DFT results

LDA predicts that SnMoS3Se in P3m1, no. 156 has a density of states within about 0.2 eV of the Fermi level of 0.296 states/eV per atom. r²SCAN predicts that β-NiZn in Pm-3m has a density of states within about 0.2 eV of the Fermi level of 0.583 states/eV per atom and a mean Fermi velocity of 4.447 10⁵ m/s. r²SCAN predicts that rock-salt LaSb (under 2 GPa) has a density of states within about 0.2 eV of the Fermi level of 0.087 states/eV per atom. PBE gives NbW2GeSi5 in Cm a density of states within about 0.2 eV of the Fermi level of 0.262 states/eV per atom. r²SCAN predicts that Na2Sb2O3S3 in R3 has a density of states within about 0.2 eV of the Fermi level of 0.134 states/eV per atom. PW91 predicts that TiMoSe2 in P-3m1, no. 164 has a density of states within about 0.2 eV of the Fermi level of 0.783 states/eV per atom and a mean Fermi velocity of 3.486 10⁵ m/s. r²SCAN gives Zn4ZrSb2As2 in P4/mmm, no. 123 ((001) biaxial strain, ε = -3%) a density of states within about 0.2 eV of the Fermi level of 0.292 states/eV per atom and a mean in-plane stress, positive in tension of -4.194 GPa. LDA gives Mg2Ni3Ga in R-3m, no. 166 (uniaxial strain ∥ [1-100]: +1.5%) a density of states within about 0.2 eV of the Fermi level of 0.455 states/eV per atom, an energy relative to the unstrained cell of 1.782 meV/atom and a uniaxial stress, positive in tension of 2.850 GPa. PBEsol predicts that HfTiV2Si4 in Pm has a density of states within about 0.2 eV of the Fermi level of 0.648 states/eV per atom. PBEsol gives CuSn3 in P63/mmc (on the lattice of CuIn3) (remark: doubtful) a density of states within about 0.2 eV of the Fermi level of 0.516 states/eV per atom. PBEsol predicts that PbFe2SnO6 in P4/mmm, no. 123 (under 1.5 GPa) has a density of states within about 0.2 eV of the Fermi level of 0.421 states/eV per atom, a spin polarisation near the Fermi level of 2.23 % and a largest spin moment on one atom of 2.698 μB. PBE+D3(BJ) predicts that HfTaS3Se in P3m1 (-2.25% uniaxial strain along [1-100], other dimensions held) has a density of states within about 0.2 eV of the Fermi level of 0.351 states/eV per atom, an energy relative to the unstrained cell of 4.873 meV/atom and a uniaxial stress, positive in tension of -3.505 GPa. LDA predicts that TiNbC2 in P4/mmm, no. 123 has a density of states within about 0.2 eV of the Fermi level of 0.313 states/eV per atom and a mean Fermi velocity of 6.297 10⁵ m/s. LDA gives Ti2CSe2 in I4/mmm (at 6 GPa) (remark: doubtful) a density of states within about 0.2 eV of the Fermi level of 0.411 states/eV per atom. PBEsol gives Ba2NbSnO6 in P4/mmm, no. 123 ((001) biaxial strain, ε = -0.75%) (remark: doubtful) a density of states within about 0.2 eV of the Fermi level of 0.257 states/eV per atom and a mean in-plane stress, positive in tension of -1.737 GPa. LDA gives RuRhAl2 in P4/mmm a density of states within about 0.2 eV of the Fermi level of 0.416 states/eV per atom and a mean Fermi velocity of 5.462 10⁵ m/s. r²SCAN gives HfTiWN3 in P3m1, no. 156 a density of states within about 0.2 eV of the Fermi level of 0.428 states/eV per atom. PBE+D3(BJ)+U gives a sheet of CuSn5O6 a density of states within about 0.2 eV of the Fermi level of 0.127 states/eV per atom. revTPSS gives BiVSi2S2 in P4mm (on the lattice of ScVSi2S2) a density of states within about 0.2 eV of the Fermi level of 0.520 states/eV per atom. SCAN predicts that Ta in Fm-3m has a density of states within about 0.2 eV of the Fermi level of 1.125 states/eV per atom and a mean Fermi velocity of 6.048 10⁵ m/s. LDA gives NbSi4CGe4 in R3m a density of states within about 0.2 eV of the Fermi level of 0.407 states/eV per atom. optB88-vdW gives TiPtSSe3 in P3m1, no. 156 (remark: doubtful) a density of states within about 0.2 eV of the Fermi level of 0.253 states/eV per atom. PBEsol gives GeSb2Te4 in R-3m, no. 166 a density of states within about 0.2 eV of the Fermi level of 0.323 states/eV per atom. PBEsol gives Pd4Ga3Si in R3, no. 146 a density of states within about 0.2 eV of the Fermi level of 0.208 states/eV per atom.